DFT results

[r²SCAN] Cs₂KAuGe₄(110) surface (Pmmn): surface energy = 0.2 J/m²
[r²SCAN] YNi₃Ge₂ (C2/m): bulk modulus = 143 GPa
[r²SCAN] Ag8Zn2Ga (C2/m), (40-3) surface: surface energy = 1.0 J/m²
[r2SCAN+rVV10] Al₂Ge₂O₇(100) surface (P2₁/c): semilocal electron affinity = 4.81 eV, semilocal ionisation energy = 9.01 eV
[r²SCAN] Nd₂PtO₄(103) surface (I4/mmm): surface energy = 1.0 J/m²
[r²SCAN] YCu₄In (F-43m): net moment = 0.0 μB per atom
[r²SCAN] Pu₂Ir₃Ga (R-3m): root-mean-square Fermi velocity = 2.23 10⁵ m/s, plasma frequency along a = 2.94 eV, plasma frequency along b = 2.94 eV, plasma frequency along c = 3.37 eV
[r²SCAN] Zr₅NbC₅ (C2/m), isolated Cl impurity: heat of solution of Cl on C's site = -1.37 eV, heat of solution of Cl on C's site at saturation = 1.64 eV, change of volume by one atom of Cl on C's site = 12.1 Å³
[r²SCAN] HfZrIr(210) surface (Pnma): surface energy = 2.0 J/m²
[r²SCAN] Hf₅Si₃(10-11) surface (P6₃/mcm): surface energy = 2.2 J/m²
[r2SCAN+rVV10] MgGa(HPO4)(PO4)·2H2O (P21), (10-2) surface: surface energy = 0.8 J/m²
[r²SCAN] PdAl2 (Fm-3m), (311) surface: surface energy = 1.3 J/m²
[HSE06] ZnGeTeO₆ (P321): calculated band gap = 3.8 eV
[r2SCAN+rVV10] HgCd₄S₅ (I-4), neutral sulfur vacancy (VS), S-rich: defect formation energy = 2.2 eV
[r²SCAN] Mn2Co (I4/mmm): shear modulus = 92 GPa, Young's modulus = 221 GPa
[HSE06] stannite-type Cu₂CdSiTe₄: calculated least direct gap = 1.28 eV, calculated band gap with spin-orbit coupling = 1.06 eV